Computed values

| Formula | Symmetry | Case | Functional | Remark | Result |
|---|---|---|---|---|---|
| cadmium selenide | F-43m | three-layer (111) twin lamella, upper and lower faces combined | LDA on r2SCAN geometries | not checked against measurements | fault energy per unit area 6.0 mJ/m² |
| the gas-phase oxidative addition CoCp(CO) + HCl → CoHCpCl(CO) | - | - | ωB97X-D3(BJ) | - | q(Co) (Hirshfeld, reactant 1) 0.15 e; reacting Cl-H bond distance in reactant 2 1.28 angstrom; MBO of the reacting Cl–H bond in reactant 2 0.99; Hirshfeld charge on Cl in the second reactant -0.13 e |
| wurtzite AlN, 180° domain wall, (31-40) wall plane | - | IDB*-type boundary kinked every 3½ cells, advancing by displacement of its kinks, biaxially strained by +4% in the plane normal to the polar axis | GGA-PBEsol | not checked against measurements | DW energy 223 mJ/m²; Peierls barrier of the domain wall per unit area 82.8 mJ/m²; ΔP (across the wall) 227.6 μC/cm² |
| Ir(acac)(CO)2 adsorbed on Ir(111) precovered with 11.2 Al per nm² | - | 1.61 nm² cell, acac: acetylacetonate | r2SCAN+rVV10//rev-vdW-DF2 | the same calculation in rev-vdW-DF2 missed its lab check on clean surfaces; the surface itself rearranges; a bond is so stretched that an adsorbate may be little more than its pieces; the layer rearranges into a higher form than its reference, and a lower one may exist; it may split as it lands; the search may have missed a lower arrangement of the layer | ΔE_ads (negative for stable adsorption) -4.43 eV |